{"formula": "interstitially incorporated H close to where an amorphous SiO₂ film meets a single layer of MoS₂", "case": "7.7 Å into the amorphous SiO2 from interface 2, bonded to 1 O at charge +1, bonded to 1 Si at charge -1", "xc": "HSE06+D3(BJ)", "remark": "one site in one model", "total spin moment in charge state 0 [μ_B]": 1, "IAO partial charge on H (charge state 0) [e]": 0.01, "max. Hirshfeld spin per atom (H, q = 0) [μ_B]": 0.85}
{"formula": "wurtzite aluminium nitride", "sg": "No. 186", "case": "Ga–S complex (Ga_Al–S_N), charge -1", "xc": "r2SCAN", "remark": "such values missed their lab check, which had only other elements", "mean Al 2p BE shift vs. defect-free bulk in the initial-state approximation (2 atoms 2.9 Å from the defect centre, lower-valued of 2 groups at this distance) [eV]": -0.04, "initial-state ΔE_B(Al 2p) w.r.t. perfect crystal (one atom at r = 2.9 Å from defect center, higher-valued of 2 site types at this r) [eV]": 0.01, "initial-state Al 2p BE shift vs. pristine bulk (one atom, 3.0 Å from defect center) [eV]": -0.47, "initial-state chemical shift of the Al 2p binding energy with respect to the defect-free host, averaged over 2 atoms located 3.2 Å from the center of the defect [eV]": -0.74, "mean Al 2p BE shift vs. defect-free bulk in the initial-state approximation (2 atoms 3.4 Å from the defect centre, lower-valued of 2 groups at this distance) [eV]": -0.83, "initial-state Al 2p core-level binding energy shift relative to the pristine crystal, averaged over 2 atoms at 3.4 Å from the defect center (higher value of 2 inequivalent site types at that distance) [eV]": -0.51}
{"formula": "bare Ru(0001)", "case": "surface Ru atom (bonded to H and 9 Ru, and to C of the adsorbate; level with the adsorbate-free surface's top heavy atom) beside intact adsorbed Mo(NtBu)2(NMe2)2, coverage 0.63 per nm²", "xc": "r2SCAN on r2SCAN+rVV10 geometries", "remark": "partly dissociated, with a bond stretched by over 18%", "Bader effective charge of ruthenium in the ground state [e]": 0.04, "Bader charge of Ru with the core hole (hole charge included) [e]": -0.24}
{"formula": "gas-phase dissociative electron attachment e⁻ + ZrCl3(hmds) → ZrCl2(hmds)⁻ + Cl", "case": "hmds: bis(trimethylsilyl)amido", "xc": "PBE0-D3(BJ)//ωB97X-D3(BJ)", "remark": "not checked against measurements", "thermochemical threshold at 0 K [eV]": 4.06}
{"formula": "amorphous InGaZnO₄ with a surface OH density of 6.9 nm⁻²", "case": "reaction OH* + H2O2 → OOH* + H2O (surface group's replacement), 1.16 nm² cell", "xc": "transition-state theory on RPBE//r2SCAN+rVV10", "remark": "not checked against measurements; a higher saddle may lie on the way; one patch of a glass that a learned potential made", "log10(r/s⁻¹) per free site from the gas at 1 Torr and 200 °C": -5.0, "log10(r/s⁻¹) per free site from the gas at 1 Torr and 300 °C": -4.3, "log10(r/s⁻¹) per free site from the gas at 1 Torr and 400 °C": -3.8}
{"formula": "zinc blende InSb", "case": "indium-site erbium", "xc": "HSE06", "minimum Er–Sb interatomic distance in charge state 0 [Å]": 2.94, "distance of the Er atom from the lattice site, charge 0 [Å]": 0.16}
{"formula": "bare α-Al2O3(0001)", "case": "reaction AlMe2(OiPr) → AlMe(OiPr)* + Me* (dissociative adsorption), 1.37 nm² cell", "xc": "rev-vdW-DF2//r2SCAN+rVV10", "remark": "not checked against measurements", "energy of adsorption of the unreacted species (exothermic taken as negative) [eV]": -4.72, "reaction energy ΔE_r with respect to the isolated reactants [eV]": -4.74, "energy of reaction from the separated reactants to the product, minimized over the sites tried [eV]": -4.78}
{"formula": "zinc-blende AlAs", "sg": "F-43m", "case": "vacancy of As next to interstitial H, charge +2", "xc": "r2SCAN", "remark": "such values missed their lab check, which had only other elements; one k-point can split like atoms by about 0.3 eV", "initial-state Al 2p BE shift vs. pristine bulk (one atom, 2.0 Å from defect center) [eV]": 0.35, "initial-state chemical shift of the Al 2p binding energy with respect to the defect-free host, averaged over 3 atoms located 3.1 Å from the center of the defect [eV]": 1.23}
{"formula": "O-site vacancy in amorphous quaternary In–Ga–Zn–O, In:Ga:Zn = 10:1:1", "case": "177-atom sample no. 1", "xc": "DD-PBE0", "remark": "a learned potential made the glass; not checked against measurements", "energy of the conduction band minimum relative to the (+2/0) transition level, between each charge state's most favourable site [eV]": -0.41}
{"formula": "a-In–Ga–Zn–O with cation ratio In:Ga:Zn = 2:1:2", "case": "H atom (neighbours In at 1.79 Å (which has 5 O), In at 1.98 Å (5 O); nearest O at 2.47 and 2.52 Å) at an O vacancy with one H 3.8 Å away (charge 0; as H on metal; the missing O was bonded to 2 In and 1 Zn; the metals nearest to the vacant site are Zn at 1.6 Å, Ga at 1.8 Å, Zn at 2.2 Å, Zn at 3.1 Å and In at 3.1 Å)", "xc": "HSE06 on r2SCAN geometries", "remark": "a learned potential made the glass; this form is never the stable one in HSE06", "s-like net spin within the atom's PAW radius [electrons]": 0.002}
{"formula": "gaseous TaBr5", "case": "name: tantalum pentabromide", "xc": "binary-encounter-Bethe (BEB) theory on G0W0 levels//ωB97X-D3(BJ)", "remark": "not checked against measurements", "total cross section for ionization by electron impact at 12 eV [Å²]": 1.34, "total cross section for ionization by electron impact at 15 eV [Å²]": 5.83, "total cross section for ionization by electron impact at 20 eV [Å²]": 12.7, "total cross section for ionization by electron impact at 30 eV [Å²]": 20.6, "total cross section for ionization by electron impact at 50 eV [Å²]": 25.6, "total cross section for ionization by electron impact at 70 eV [Å²]": 25.8}
{"formula": "BAs (boron monoarsenide)", "sg": "No. 216", "case": "O_As at the (111) CTB, a rotation twin, charge +1", "xc": "r2SCAN (VASP)", "net atomic charge of O from Bader analysis, site nearest the fault plane [e]": -1.6, "minimum O–B separation for the site nearest the fault plane [Å]": 1.478, "off-site shift Δr(O) at the site closest to the fault [Å]": 0.57, "net atomic charge of O from Bader analysis, far from the fault [e]": -1.6, "smallest oxygen–boron separation well away from the fault [Å]": 1.473, "off-site shift Δr(O) at a site remote from the fault [Å]": 0.56}
{"formula": "layered hexagonal (held flat) AlN with Mg on 8.33% of the cation sites and Hf on 8.33% of the cation sites", "case": "clamped to the wurtzite phase's (0001) plane at +3% biaxial strain, one quasi-random Al40Mg4Hf4N48 cell", "xc": "PBEsol", "remark": "not checked against measurements", "a lattice parameter [Å]": 3.275, "c-axis lattice parameter [Å]": 4.324}
{"formula": "short-circuited CoSi₂(001)/Hf₀.₅Zr₀.₅O₂(001)/CoSi₂(001) capacitor with a ferroelectric Pca2_1 film and Si-terminated electrodes", "case": "8 cation planes thick, ordered alloy, fluorite-type CoSi2 strained to fit the film, abrupt single-domain model, polarization counted from cubic fluorite, with 1/2 O added and 1/2 H added for each outermost cation at its top interface, polarized away from the top interface", "xc": "LDA on r2SCAN+rVV10 geometries", "remark": "not checked against measurements; the electrode is strained by up to 5.1%; an electrode reconstructed", "internal electric field along the film normal (positive along the polarization) [MV/cm]": -3.9}
{"formula": "reaction Rh(acac)(cod)* → Rh(cyclo[CCH2CH2CHCHCH2CH2CH])(acac)* + H* on Rh(211)", "case": "acac: acetylacetonate, cod: 1,5-cyclooctadiene", "xc": "harmonic transition-state theory on optB88-vdW//rev-vdW-DF2", "remark": "the same calculation in rev-vdW-DF2 missed its lab check on barriers; an adsorbate's ring lies on the surface, and has nearly left its metal", "log10 of the reverse rate coefficient in s⁻¹ per surface site at 300 °C, for unit coverages of the reacting species": 7.2}
{"formula": "sphalerite-structure GaN:(Sr,Ti) with 25 at.% Sr and 25 at.% Ti relative to all cations", "case": "stress-free, one quasi-random Ga24Sr12Ti12N48 cell", "xc": "r2SCAN+rVV10", "effective coordination number around Ga": 3.8, "mean bond length at Ga sites [Å]": 1.966, "effective coordination number around Ti": 3.8, "mean bond length at Ti sites [Å]": 1.929, "effective coordination number around Sr": 4.0, "mean bond length at Sr sites [Å]": 2.429}
{"formula": "V_Ga near the interface of an Al₂O₃ layer on the As-terminated In₀.₅Ga₀.₅As(001) surface", "case": "2.4 Å into the In0.5Ga0.5As from interface 2, the lower As-terminated (001) face of In0.5Ga0.5As against Al2O3, at a site bonded to 4 As", "xc": "TASK", "remark": "one site in one model; the defect moves or rebonds away from this site; not converged with the cell's size; the same calculation in HSE06 missed its lab check", "thermodynamic charge-state transition energy (+1/-1) from the valence band top of In₀.₅Ga₀.₅As [eV]": 0.73, "thermodynamic charge-state transition energy (-1/-3) from the valence band top of In₀.₅Ga₀.₅As [eV]": 0.80}
{"formula": "wurtzite gallium mononitride", "sg": "No. 186", "case": "Li–S complex (Li_Ga–S_N), charge -1, atom: S with 1 Li at 2.22 Å and 3 Ga at 2.22 to 2.23 Å, part of the defect", "xc": "r2SCAN", "ground-state partial charge on sulfur from Bader analysis [e]": -1.03}
{"formula": "gas-phase ligand exchange Pt(CH₃)₂(cod) + GeH₄ ⟶ PtH(CH₃)(cod) + GeH₃CH₃", "case": "cod: 1,5-cyclooctadiene", "xc": "ωB97M-V//ωB97X-D3(BJ)", "remark": "not checked against measurements", "enthalpy of the singlet transition state for step 1 of 2 relative to the separated reactants at 298 K [kJ/mol]": 57.4}
{"formula": "N on O's site near the interface of amorphous SiO2 on amorphous InGaZnO4", "case": "5.5 Å into the amorphous SiO2 from interface 1, at a site bonded to 2 Si", "xc": "HSE06", "remark": "one site in one model; this method missed its lab check", "isotropic 14N hyperfine splitting constant of the atom bearing the most spin density, in the +4 charge state [MHz]": 17.3}
{"formula": "rearranged form of bare monoclinic HfO2(001), then modified (O replaced by S: 8.5 per nm²)", "case": "recoil ejection of HfS from the surface, kick along the outward normal to the group HfS as a whole with ligands that it shared with its neighbours, which has 2 Hf-O, 3 Hf-S and 1 S-Hf bonds to the surface and whose Hf lies 1.38 Å below the highest atom, 1.06 nm² cell at 0 K, one trajectory after a recoil of 15.58 eV, the departing fragment being the kicked atoms with any ligands that hung on them, less any that have broken away", "xc": "r2SCAN molecular dynamics", "rise of the departing fragment at 14.91 fs [Å]": 0.55, "rise of the departing fragment at 30.39 fs [Å]": 1.07, "rise of the departing fragment at 47 fs [Å]": 1.58, "rise of the departing fragment at 61.85 fs [Å]": 2.01, "rise of the departing fragment at 82.85 fs [Å]": 2.55, "rise of the departing fragment at 103.84 fs [Å]": 3.04}
{"formula": "BPSG oxide with atomic ratios B/Si = 3/14 and P/Si = 2/14 (simulation cell Si₂₈B₆P₄O₇₅)", "case": "reaction P=O + H2 → P(H)-OH of one molecule with one P=O bond, at one 1.45 Å bond picked as typical, with the attacked P bonded to O at 1.45, O at 1.56, O at 1.56 and O at 1.58 Å, and the double bond's O to 1 P", "xc": "rev-vdW-DF2 on r2SCAN+rVV10 geometries", "remark": "barely checked against measurements; the glass is a bond-switching model; probably about 0.2 eV too low, to judge by coupled cluster on molecules", "saddle-point energy (isolated molecule + pristine glass taken as zero) [eV]": 2.13, "E_a (from the molecule's lowest state next to the bond) [eV]": 1.78}
{"formula": "In-Ga-O in the amorphous phase (In:Ga at. ratio 2:1)", "case": "O atom (bonded to 3 In and 1 Ga; 2.92 Å from the defect) at an O vacancy (charge 0; the missing O was bonded to 1 In and 2 Ga; nearest metals Ga at 1.7 Å, Ga at 2.0 Å, In at 2.4 Å, In at 2.9 Å and Ga at 3.7 Å)", "xc": "r2SCAN", "remark": "not checked against measurements; a learned potential made the glass; it may ionize in a larger cell; with the core hole its sign may differ", "initial-state oxygen 1s core-electron binding energy minus its mean value in the film without defects [eV]": 0.60, "initial-state contribution to the O 1s binding energy shift, referenced to the same atom with no defect present [eV]": 0.00}
{"formula": "reaction Cu(hfac)(cod)* → Cu(CF3C(O)CC(CF3)O)(cod)* + H* on Al-terminated θ-CuAl2(001) precovered with 21.9 Cu per nm²", "case": "1.83 nm² cell, cod: 1,5-cyclooctadiene, hfac: hexafluoroacetylacetonate", "xc": "harmonic transition-state theory on r2SCAN+rVV10//rev-vdW-DF2", "remark": "the same calculation in rev-vdW-DF2 missed its lab check on clean surfaces' barriers; the surface itself rearranges; the layer rearranges into a lower form than its reference; an adsorbed state may be short-lived; it may split as it lands; the barrier may be far too high, as the path may not begin at the reactant's lowest pose; counts from the reactant's rearranged layer; the top may be too high, as its layer is in a higher form than the reactant's; the layer is metastable; may be too fast, as any rise to the separated fragments isn't counted", "log10(k_f/s⁻¹) at 200 °C": -0.1, "log10(k_f/s⁻¹) at 300 °C": 2.0, "log10(k_f/s⁻¹) at 400 °C": 3.5}
{"formula": "Si₂H₆* → SiH₃SiH₂* + H* on I-precovered, Si-terminated NbSi₂(10-12) (5.2 I/nm²)", "case": "1.53 nm² cell", "xc": "optB88-vdW//rev-vdW-DF2", "remark": "the same calculation in rev-vdW-DF2 missed its lab check on clean surfaces' barriers; the layer rearranges into a higher form than its reference, and a lower one may exist; no saddle, as the path falls straight to the products", "highest energy on the proposed pathway, referenced to products adsorbed on separate slabs [eV]": 0.73}
{"formula": "third intermediate in the aqueous cleavage of the Si-O bond of SiF3-OSiH3 (a cluster model of SiO2) by acetic acid", "case": "3 further explicit waters, etchant at 1 mol/L, associative path; at this point: adduct", "xc": "ωB97M-V/SMD//B3LYP-D4", "WBI of the Si–O bond to the leaving group": 0.39, "IAO partial charge of the central Si [e]": 1.95, "net atomic charge of the leaving O from IAO population analysis [e]": -0.84}
{"formula": "cubic La2O3", "sg": "Ia-3", "case": "Sb on La's site, on the 8a site with 6 O neighbours at a mean 2.45 Å", "xc": "DD-RSH-CAM", "minimum Sb–O interatomic distance in charge state +2 [Å]": 2.03, "distance of the Sb atom from the lattice site, charge +2 [Å]": 0.00, "minimum Sb–O interatomic distance in charge state 0 [Å]": 1.98, "distance of the Sb atom from the lattice site, charge 0 [Å]": 0.44, "minimum Sb–O interatomic distance in charge state -2 [Å]": 2.27, "distance of the Sb atom from the lattice site, charge -2 [Å]": 0.94}
{"formula": "(La, Sc) co-substituted perovskite SrTiO₃ (4 La on Sr sites and 4 Sc on Ti sites per 8 formula units)", "case": "one quasi-random cell, stress-free, space group P1, pseudocubic axes a ≤ b ≤ c", "xc": "LDA", "remark": "the same calculation in r2SCAN+rVV10 missed its lab check; the cell is polar, so this may be a frozen ferroelectric's response; omits the quantum motion that keeps real SrTiO3 non-polar", "soft-mode dielectric strength normalised to the sum over all polar phonons (E ∥ a)": 0.15}
{"formula": "Nb(110) with 0.8 Br per nm² on its terrace", "case": "etch step *NbBr2 + *Br → NbBr3(g) (the Nb is an adatom, and takes Br from the terrace), 1.23 nm² cell", "xc": "RPBE//r2SCAN+rVV10", "remark": "not checked against measurements", "reaction energy to the adsorbed products, before desorption [eV]": 0.44}
{"formula": "Si (elemental silicon)", "sg": "No. 227", "case": "substitutional Se on the Si site at the 90° Shockley partial dislocation, Burgers vector 1/6⟨112⟩, line along ⟨110⟩, glide plane (111), core structure: glide set, with the single-period reconstruction, one defect per 15.4 Å of line", "xc": "HSE06 on r2SCAN geometries", "remark": "not checked against measurements", "ground-state charge of the core-segregated defect with E_F at the middle of the band gap [e]": 0.00, "lowest-formation-energy charge state in the bulk crystal, E_F at midgap [e]": 1, "(+1/0) transition level above the bulk valence band maximum for the defect at the dislocation core [eV]": 0.43, "Fermi level above the bulk VBM at which the defect in the bulk changes between charge states +2 and +1 [eV]": 0.56, "Fermi level above the bulk VBM at which the defect in the bulk changes between charge states +1 and 0 [eV]": 0.92}
{"formula": "h-BN", "sg": "P63/mmc", "case": "Be on B's site next to Be on B's site, at the measured lattice, charge -1, spin 1/2, about C2 symmetry, nucleus: N with 2 B at 1.41 Å and 1 Be at 1.56 Å, 2.59 Å from the atom with the most spin, mean of 2 alike", "xc": "HSE06", "¹⁴N isotropic hyperfine coupling constant [MHz]": 6.19, "dipolar hyperfine coupling T of ¹⁴N (A∥ = A_iso + 2T) [MHz]": 2.64, "¹⁴N NQCC [MHz]": -1.87, "EFG asymmetry parameter η": 0.34, "Voronoi spin population of the atom [electrons]": 0.043, "spin-up minus spin-down s occupation in the atom's PAW sphere [electrons]": 0.003}
{"formula": "In-Zn-O in the amorphous phase (In:Zn at. ratio 1:5)", "case": "Zn atom (bonded to 4 O; 3.82 Å from the defect) at an O vacancy (charge 0; the missing O was bonded to 4 Zn; nearest metals Zn at 1.6 Å, Zn at 1.8 Å, Zn at 1.8 Å, Zn at 2.2 Å and Zn at 2.7 Å)", "xc": "LAK on r2SCAN geometries", "remark": "such values missed their lab check; a learned potential made the glass; it may ionize in a larger cell; the sign means little, as η is near 1", "electric quadrupole interaction constant C_Q(⁶⁷Zn) [MHz]": -23.1}